monoclinic Pb4SnS5 [C2/m, no. 12], (100) facet, 12.0 Å film / r²SCAN / surface energy per unit area: 0.34 J/m^2
4H-Ag [P63/mmc, no. 194], (11-20) facet, 5.7 Å film / LDA / vacuum work function: 4.55 eV; vs measured: Ag (Fm-3m): work function = 4.64 eV